- tetragonal AgMg2AlTe4 (#121): r2SCAN BTE-calculated LTC along the a axis at 300 K using r2SCAN 2.91 W m-1 K-1, κ_L along b at 300 K (r2SCAN, phonon BTE) 2.91 W m-1 K-1, c-axis lattice thermal conductivity at 300 K from the Boltzmann transport equation with r2SCAN 2.92 W m-1 K-1, phonon mean free path at which the normalized cumulative κ_L reaches 0.5 (BTE with r2SCAN, T = 300 K) 108.0 nm, mean κ_lat at 300 K with no phonon–isotope scattering (r2SCAN phonon BTE) 2.94 W m-1 K-1, fractional four-phonon contribution to the inverse lifetime of heat-carrying phonons at 300 K from Boltzmann transport theory at the r2SCAN level 22.2 %
- MgZn2S3 (Cc): DD-RSH-CAM with spin-orbit coupling theoretical band gap E_g 4.51 eV
- Sr2Ca2Bi2O (I4/mmm): G0W0@r2SCAN (with r2SCAN's spin-orbit coupling added) theoretical smallest direct gap from G0W0 with spin-orbit coupling 1.44 eV, theoretical difference between the direct and fundamental band gaps (G0W0+SOC) 0.13 eV
- tetragonal CaMnSb2 (#129): r2SCAN+DMFT at 600 K with a fixed double counting, paramagnetic, with an assumed rate for phonons (remark: with mostly assumed scattering) dc resistivity ρ at T = 600 K (DMFT) 43 uOhm cm, DFT+DMFT thermopower S(600 K) 0.1 μV/K
- (2 1 1)-oriented tetragonal BaPd2O4 surface (#88): r2SCAN electron work function 4.55 eV
- monoclinic Bi3O2S3 (#12): r2SCAN+rVV10 density ρ 7.64 g/cm³, energy of cohesion 3.66 eV/atom
- Sr3Ge2B6O16 (P-1), (011) surface: r2SCAN VBM depth below vacuum 6.52 eV
- hexagonal In2Ta3S6 (#189): r2SCAN theoretical band gap E_g 0.00 eV